Q: What does TASK give for the (100) surface of Li3UO4 (I4/mmm) (4.4 Å film)?
A: The ionization potential is 2.20 eV.

Q: What does LAK give for AgBi₂S₃Cl(010) surface (No. 11) (7.9-Å-thick slab)?
A: The ionization potential is 5.39 eV.

Task: estimate the r2SCAN result for a slab model of the (112̄0) surface of KIrS₂ (about 11 Å thick, orientation given in the ordered crystal's axes, with cesium in place of the outermost potassium).
Answer: ionization potential 2.61 eV

Task: estimate the r2SCAN result for K₂CdSnS₄(100) surface (No. 82) (14.5-Å-thick slab).
Answer: ionization potential 6.05 eV

Q: What does PBEsol+D3(BJ) give for Cd₃Zn₂S₂Se₃(112̄0) surface (No. 160) (4.1-Å-thick slab)?
A: The ionization potential is 6.04 eV.

Q: What does r2SCAN+D4 give for the (11-20) surface of In5N3As2 (R-3m) (3.5 Å film)?
A: The ionization potential is 5.19 eV.

Q: What does LDA give for the (010) surface of SrZrPdTe3 (P21/m) (8.2 Å film)?
A: The ionization potential is 4.62 eV.

Q: What does r2SCAN give for a slab model of the (010) surface of BeZnTe₂ (film thickness ca. 8 Å, Miller–Bravais indices {11-20} in the hexagonal parent, Se substitution at the outermost Te positions)?
A: The ionization potential is 5.79 eV.

Q: What does PBEsol give for BaTeI(010) surface (No. 71) (9.7-Å-thick slab)?
A: The ionization potential is 4.66 eV.

Task: estimate the WC result for a slab model of the (010) surface of HgGa₂Se₂ (film thickness ca. 9 Å, Miller–Bravais indices {11-20} in the hexagonal parent, Te substitution at the outermost Se positions).
Answer: ionization potential 4.72 eV

Q: What does PBEsol+D3(BJ) give for Cs₂TeCl₄Br₂(100) surface (No. 139) (11.3-Å-thick slab)?
A: The ionization potential is 6.27 eV.

Q: What does SOGGA give for a 2D slab of ScSe₂?
A: The ionization potential is 6.00 eV.